Simulation summary

- CaPdScO4 (space group C2/c): DFT (r2SCAN) (remark: With all its spins parallel, the crystal lies 111 meV per spin above this order in r2SCAN, which is far more than in the model. So its spins don't follow the model, and none of these values can be relied on) mean Pd spin magnetic moment including the spin polarization it induces 0.75 μ_B